DFT results

At the r2SCAN+rVV10 level, an F atom (in F2S; bonded to S; F-S 1.54 Å) of reacted SF6 (split into F2S (on N) and 4 × F (on Si)) on clean (0001) surface of β-Si3N4 (adsorption density 0.67 nm⁻²) (remark: the surface is metastable, as it has a lower form; other products may be lower) shows a height above the topmost non-hydrogen atom of the adsorbate-free surface of 2.2 Å.
According to r2SCAN+rVV10, a C atom (in C4F4; bonded to F and 2 C; C-F 1.34 Å, C-C 1.35 to 1.48 Å) of reacted hexafluorobutadiene (split into 2 × F (on Al) and C4F4 (on Al)) on bare Al(111) surface (adsorption density 0.91 nm⁻²) (remark: other products may be lower) has a height above the topmost non-hydrogen atom of the adsorbate-free surface of 3.0 Å.